cubic BaSrZrSnO<sub>6</sub> [F-43m, cubic], uniaxially strained by +3% along [001] by PBEsol → strain-induced change in total energy 9.573 meV atom⁻¹, tension-positive uniaxial stress 6.984 GPa
T2-MgAl<sub>2</sub>C<sub>2</sub>, -2.4% isotropic strain within the (11-20) plane by LDA → strain-induced change in total energy 13.42 meV atom⁻¹, mean in-plane stress σ<sub>∥</sub> (positive = tensile) -8.236 GPa
WSeTe, 2D form, under an in-plane biaxial strain of +1% by PET-OMat-S (machine-learned potential) → strain-induced change in total energy 2.619 meV atom⁻¹, average in-plane stress (tensile positive) 1.205 N/m
rhombohedral ordered Ge<sub>0.75</sub>Si<sub>0.25</sub> [R-3m, rhombohedral], +1% isotropic strain within the (0001) plane by PBEsol → strain-induced change in total energy 2.267 meV atom⁻¹, mean in-plane stress σ<sub>∥</sub> (positive = tensile) 1.725 GPa
In3PSb2 [I-4m2], +1.5% biaxial strain in the (001) plane, other dimensions held by PBE → strain-induced change in total energy 4.222 meV atom⁻¹, mean in-plane stress σ<sub>∥</sub> (positive = tensile) 1.328 GPa
MnFe2Si [R-3m], -3% biaxial strain in the (11-20) plane, other dimensions held by CHGNet 0.3.0 (machine-learned potential) → strain-induced change in total energy 28.34 meV atom⁻¹, mean in-plane stress σ<sub>∥</sub> (positive = tensile) -14.54 GPa
kesterite copper zinc tin selenide, uniaxially strained by -0.75% along [001] by PBE → strain-induced change in total energy 0.184 meV atom⁻¹, tension-positive uniaxial stress -0.304 GPa
monoclinic Ta<sub>5</sub>MoC<sub>6</sub> [C2/m, monoclinic], strained +5.4% in shear between [010] and [001] by SevenNet-0 (machine-learned potential) → strain-induced change in total energy 11.53 meV atom⁻¹, stress in shear 6.230 GPa